According to r2SCAN+rVV10//rev-vdW-DF2, dissociation of adsorbed SiH₂I₂ into SiHI₂* and H* on Si-terminated CoSi₂(111) bearing 3.6 CO per nm² (1.12 nm² cell) (remark: not checked against measurements) has a reaction energy relative to isolated adsorbed species, without coadsorbate interactions of -0.80 eV.

According to HSE06 hybrid DFT, a pair made of a tantalum atom occupying a hafnium lattice site and a lanthanum atom occupying a hafnium lattice site in m-hafnium dioxide (in its lowest form at each charge) (remark: the supercell may bias an open shell's anisotropy; not checked against measurements) has a ΔE^f (q = +1, EF = Ev, hydrostatic, ΔV/V0 = -1.5%) of 191 meV, a ΔE^f (q = +1, EF = Ev, hydrostatic, ΔV/V0 = +1.5%) of -240 meV, an E_form(ε_biax = -2%) − E_form(ε_biax = 0), (001) plane, q = +1, EF = EV of 208 meV, an E_form(ε_biax = +2%) − E_form(ε_biax = 0), (001) plane, q = +1, EF = EV of -299 meV, a ΔEf (q = +1, EF = E_VBM) at -1% strain under uniaxial stress along [100] of -9 meV and a ΔEf (q = +1, EF = E_VBM) at +1% strain under uniaxial stress along [100] of -3 meV.

At the DD-r2SCAN level, a pair made of a titanium atom occupying a magnesium lattice site and a sodium atom occupying a magnesium lattice site in magnesia (in its lowest form at each charge) (remark: not checked against measurements) shows a (+/0) thermodynamic transition level above the valence band edge of 4.27 eV, a linear pressure coefficient of ε(+1/0) − E_VBM of 5 meV/GPa and a d(EC − ET)/dp, +1/0 level of 60 meV/GPa.

At the rev-vdW-DF2 level, the band of the Si-N stretch of NH2 bonded to Si (mixed with the motion of the slab's own bonds; 4 modes per cell) at the reacting site before the step Ru(chd)(CO)3 → Ru(chd)(CO)2* + CO (chd = 1,3-cyclohexadiene) on β-Si₃N₄(0001) with 6.0 NH₂/nm² and 6.0 NH/nm² (1.5 nm² cell) (remark: not checked against measurements) shows a per-cell infrared absorption intensity for light polarized normal to the surface of 78 km/mol.

At the PBEsol on HSE06 geometries level, P on Si's site next to a vacancy of Zr in ZrSiO4 (I41/amd) (charge 0, spin 1/2, about C1 symmetry, nucleus: O with 1 Si at 1.61 Å and 2 Zr at 2.15 to 2.28 Å, 2.75 Å from the atom with the most spin) (remark: this charge is never the stable one) shows an a_iso(¹⁷O) of -0.72 MHz, a uniaxial hyperfine constant b of the oxygen-17 nucleus (A∥ = a + 2b) of -6.75 MHz, a ¹⁷O quadrupole coupling constant of -2.12 MHz and a net unpaired spin inside the atomic Voronoi polyhedron of 0.040 electrons.

According to r2SCAN meta-GGA, the 15 O atoms (those within 4 Å of the defect) at an O vacancy holding one H (charge -1; as H on metal; the missing O was bonded to 1 In, 1 Ga and 2 Zn; nearest metals In at 1.6 Å, Ga at 1.6 Å, Zn at 2.5 Å, Ga at 2.9 Å and Zn at 2.9 Å) in a-InGaZnO (In:Ga:Zn = 1:1:2) (remark: not checked against measurements; a learned potential made the glass; metals trap two of the electrons, and in HSE06 such forms are almost never as stable as charge +1; without the cell's charged background, about 0.2 eV higher per unit of positive charge) has a mean initial-state O 1s core-level shift (CLS) in binding energy vs. the same atoms without the defect of -0.16 eV.

According to optB88-vdW on rev-vdW-DF2 geometries, an ordered monolayer of the amine C10H6F17N (R-NH2 → RNH2*, R = 1H,1H,2H,2H-perfluorodecyl) on pristine α-Al₂O₃(11̄02) (remark: not checked against measurements; a small difference, which magnifies errors) has a differential reaction energy per molecule from 2.05 to 2.74 molecules/nm² (negative = favorable) of -2.8 eV and a differential reaction energy per molecule from 2.74 to 3.08 molecules/nm² (negative = favorable) of -2.8 eV.

At the r2SCAN meta-GGA level, Cu on Zn's site next to Si on Zn's site in wurtzite ZnO (P63mc) (charge +1, C1 symmetry, local vibrational mode: the 3rd highest of 6) shows a proportion of the vibrational mode's kinetic energy localised on the silicon of the defect of 0.44, a highest single-atom kinetic energy fraction of the mode among 3 O neighbors at 1.67 Å from the defect Si atom of 0.30, a fractional contribution to the mode's kinetic energy from the 2nd largest contributor of 3 oxygen atoms 1.67 Å from the defect's silicon of 0.21, a fraction of the mode's kinetic energy on an O atom 1.67 Å from the defect's Si (3rd largest fraction among 3 such atoms) of 0.02 and an inclination to the c axis of the motion of the silicon atom in the defect of 29 °.